The (112) face of PdTiCl6 (#98) was studied in r²SCAN (remark: on (112), nearest to Pd), where its r2SCAN E_act for surface dissociation of H2 (gas-phase initial state) equals 0.3 eV.
Within r²SCAN, the (100) face of zinc-blende HgS (remark: on (100), next to Hg and S) is found to have a r2SCAN E_act for surface dissociation of H2 (gas-phase initial state) of 1.24 eV, a H2 dissociation TS energy (r2SCAN) of 1.24 eV and an EFS(H2 dissociation, adjacent fragments, r²SCAN) of 0.48 eV.
Within r²SCAN, the (001) face of Ru4Zn2Si3 (#139) (remark: on (001), next to Ru and Zn) is found to have a r2SCAN E_act for surface dissociation of H2 (gas-phase initial state) of 1.34 eV, a H2 dissociation TS energy (r2SCAN) of 1.34 eV and an EFS(H2 dissociation, adjacent fragments, r²SCAN) of 0.46 eV.
The (112) face of Mg2RhAuSb2 (#122) was studied in r²SCAN (remark: on the Mg side of (112), nearest to Rh), where its r2SCAN E_act for surface dissociation of H2 (gas-phase initial state) equals 0.13 eV and its H2 dissociation TS energy (r2SCAN) equals 0.13 eV.
The (001) face of NiCuH (#129) was studied in r²SCAN (remark: on (001), next to Ni), where its r2SCAN E_act for surface dissociation of H2 (gas-phase initial state) equals 0.52 eV, its H2 dissociation TS energy (r2SCAN) equals 0.52 eV and its EFS(H2 dissociation, adjacent fragments, r²SCAN) equals 0.13 eV.
The (001) face of ZrRh2SnSb2 (#115) was studied in r²SCAN (remark: on (001), with the saddle 0.20 eV below the gas), where its r2SCAN E_act for surface dissociation of H2 (gas-phase initial state) equals 0 eV.
The (10-11) face of HoGa2 (#191) was studied in r²SCAN (remark: on (10−11), next to Ho), where its r2SCAN E_act for surface dissociation of H2 (gas-phase initial state) equals 0.17 eV, its energy barrier for H2 dissociation from the molecularly adsorbed state (r²SCAN) equals 0.41 eV and its H2 dissociation TS energy (r2SCAN) equals 0.17 eV.
The (01-14) face of La5Au2Bi3Sb2 (#164) was studied in r²SCAN (remark: on (01−14), with the saddle 0.09 eV below the gas), where its r2SCAN E_act for surface dissociation of H2 (gas-phase initial state) equals 0 eV.
The (-121) face of Y8SiTe7Br2 (#2) was studied in r²SCAN (remark: on (−121), next to Si and Y), where its r2SCAN E_act for surface dissociation of H2 (gas-phase initial state) equals 0.3 eV, its energy barrier for H2 dissociation from the molecularly adsorbed state (r²SCAN) equals 0.54 eV, its H2 dissociation TS energy (r2SCAN) equals 0.30 eV and its EFS(H2 dissociation, adjacent fragments, r²SCAN) equals -0.06 eV.
Within r²SCAN, the (0001) surface of InTaS2 (P-6m2) (remark: on (0001), next to In) is found to have a r2SCAN E_act for surface dissociation of H2 (gas-phase initial state) of 1.65 eV, a H2 dissociation TS energy (r2SCAN) of 1.65 eV and an EFS(H2 dissociation, adjacent fragments, r²SCAN) of 1.28 eV.
The (111) surface of Pd6AsS (P21/m) was studied in r²SCAN (remark: on (111), next to Pd), where its r2SCAN E_act for surface dissociation of H2 (gas-phase initial state) equals 0.18 eV, its H2 dissociation TS energy (r2SCAN) equals 0.18 eV and its EFS(H2 dissociation, adjacent fragments, r²SCAN) equals -0.29 eV.
Within r²SCAN, the (103) face of PbY2O2 (#139) (remark: on (103), next to Pb and Y) is found to have a r2SCAN E_act for surface dissociation of H2 (gas-phase initial state) of 0.44 eV, an energy barrier for H2 dissociation from the molecularly adsorbed state (r²SCAN) of 0.60 eV, a H2 dissociation TS energy (r2SCAN) of 0.44 eV and an EFS(H2 dissociation, adjacent fragments, r²SCAN) of -0.15 eV.
The (01-18) face of La2Y2NiBi3S (#160) was studied in the study of a molecule's splitting in DFT (r2SCAN, on a path from the gas that only a learned potential relaxed) (remark: on the Ni side of (01−18)), where its r2SCAN E_act for surface dissociation of H2 (gas-phase initial state) equals 0 eV.
The (001) face of BaTiN2 (#129) was studied in r²SCAN (remark: on (001)), where its r2SCAN E_act for surface dissociation of H2 (gas-phase initial state) equals 0 eV.
Within r²SCAN, the (010) face of La2MgZrO6 (#14) (remark: on (010), nearest to O) is found to have a r2SCAN E_act for surface dissociation of H2 (gas-phase initial state) of 0.17 eV, an energy barrier for H2 dissociation from the molecularly adsorbed state (r²SCAN) of 0.33 eV and a H2 dissociation TS energy (r2SCAN) of 0.17 eV.
Within r²SCAN, the (211) face of HfAsS (#129) (remark: on (211), nearest to As and Hf) is found to have a r2SCAN E_act for surface dissociation of H2 (gas-phase initial state) of 0.16 eV, an energy barrier for H2 dissociation from the molecularly adsorbed state (r²SCAN) of 0.39 eV and a H2 dissociation TS energy (r2SCAN) of 0.16 eV.
The (11-20) face of InHf2ZrS6 (#162) was studied in r²SCAN (remark: on (11−20), next to S and Zr), where its r2SCAN E_act for surface dissociation of H2 (gas-phase initial state) equals 0.98 eV, its energy barrier for H2 dissociation from the molecularly adsorbed state (r²SCAN) equals 1.11 eV, its H2 dissociation TS energy (r2SCAN) equals 0.98 eV and its EFS(H2 dissociation, adjacent fragments, r²SCAN) equals 0.70 eV.
Within the study of a molecule's splitting in DFT (r2SCAN, on a path from the gas that only a learned potential relaxed), the (10-1) surface of Cs3InO3 (P-1) (remark: on (10−1)) is found to have a r2SCAN E_act for surface dissociation of H2 (gas-phase initial state) of 0 eV.
Within r²SCAN, the (010) face of C49 ZrSi2 (remark: on (010), next to Si and Zr) is found to have a r2SCAN E_act for surface dissociation of H2 (gas-phase initial state) of 0.6 eV, an energy barrier for H2 dissociation from the molecularly adsorbed state (r²SCAN) of 0.67 eV and a H2 dissociation TS energy (r2SCAN) of 0.60 eV.
The (0001) surface of InHf3S6 (R-3m) was studied in r²SCAN (remark: on the second side of (0001), next to Hf and S), where its r2SCAN E_act for surface dissociation of H2 (gas-phase initial state) equals 2.38 eV, its EFS(H2 dissociation, adjacent fragments, r²SCAN) equals 2.18 eV and its H2 dissociation TS energy (r2SCAN) equals 2.38 eV.
Within r²SCAN, the (001) face of HfNi15Cu14H16 (#75) (remark: on the HfNi4H5 side of (001), nearest to H and Ni) is found to have a r2SCAN E_act for surface dissociation of H2 (gas-phase initial state) of 0.14 eV.
The (100) surface of HgSnAs2 (I-42d) was studied in r²SCAN (remark: on (100), next to Hg and Sn), where its r2SCAN E_act for surface dissociation of H2 (gas-phase initial state) equals 0.82 eV and its H2 dissociation TS energy (r2SCAN) equals 0.82 eV.
The (100) surface of RbWO3 (Pm-3m) was studied in r²SCAN (remark: on the WO2 side of (100), next to O and W), where its r2SCAN E_act for surface dissociation of H2 (gas-phase initial state) equals 0.49 eV, its energy barrier for H2 dissociation from the molecularly adsorbed state (r²SCAN) equals 0.86 eV, its H2 dissociation TS energy (r2SCAN) equals 0.49 eV and its EFS(H2 dissociation, adjacent fragments, r²SCAN) equals 0.08 eV.
Within the study of a molecule's splitting in DFT (r2SCAN, on a path from the gas that only a learned potential relaxed), the (01-14) surface of La6AuTe5 (P-3m1) (remark: on (01−14)) is found to have a r2SCAN E_act for surface dissociation of H2 (gas-phase initial state) of 0 eV.
Within r²SCAN, the (0001) face of Al2Ti4N3 (#164) (remark: on (0001), next to Al) is found to have a r2SCAN E_act for surface dissociation of H2 (gas-phase initial state) of 0.72 eV, a H2 dissociation TS energy (r2SCAN) of 0.72 eV and an EFS(H2 dissociation, adjacent fragments, r²SCAN) of -0.39 eV.
Within r²SCAN, the (001) surface of MnCr3O6 (P21) (remark: on (001), next to Cr and O) is found to have a r2SCAN E_act for surface dissociation of H2 (gas-phase initial state) of 0.5 eV, an energy barrier for H2 dissociation from the molecularly adsorbed state (r²SCAN) of 0.78 eV, a H2 dissociation TS energy (r2SCAN) of 0.50 eV and an EFS(H2 dissociation, adjacent fragments, r²SCAN) of -0.08 eV.
The (010) face of ZrPdAgAu (#31) was studied in r²SCAN (remark: on (010), with the saddle 0.07 eV below the gas), where its r2SCAN E_act for surface dissociation of H2 (gas-phase initial state) equals 0 eV.
The (01-12) face of La2O3 (#167) was studied in r²SCAN (remark: on (01−12), next to La and O), where its r2SCAN E_act for surface dissociation of H2 (gas-phase initial state) equals 0.19 eV, its energy barrier for H2 dissociation from the molecularly adsorbed state (r²SCAN) equals 0.32 eV, its H2 dissociation TS energy (r2SCAN) equals 0.19 eV and its EFS(H2 dissociation, adjacent fragments, r²SCAN) equals -0.16 eV.
Within r²SCAN, the (110) face of Mg2RhCuSb2 (#122) (remark: on (110), nearest to Rh) is found to have a r2SCAN E_act for surface dissociation of H2 (gas-phase initial state) of 0.03 eV.
The (110) face of Ni2Cu2Zn3Sn (#122) was studied in r²SCAN (remark: on (110), nearest to Ni), where its r2SCAN E_act for surface dissociation of H2 (gas-phase initial state) equals 0.09 eV.
The (010) face of NbGaSi (#63) was studied in r²SCAN (remark: on (010), next to Nb), where its r2SCAN E_act for surface dissociation of H2 (gas-phase initial state) equals 0.34 eV, its energy barrier for H2 dissociation from the molecularly adsorbed state (r²SCAN) equals 0.48 eV and its H2 dissociation TS energy (r2SCAN) equals 0.34 eV.
The (001) face of Rh7PdZn6Te (#99) was studied in r²SCAN (remark: on the Pd side of (001), with the saddle 0.25 eV below the gas), where its r2SCAN E_act for surface dissociation of H2 (gas-phase initial state) equals 0 eV.